formula; symmetry; case; method; density of electronic states g(E) within roughly 0.2 eV on either side of the Fermi level [states/eV per atom]
Zr4SiC2P; P-6m2; (11-20) surface, 8.4 Å film; r2SCAN+SOC; 0.324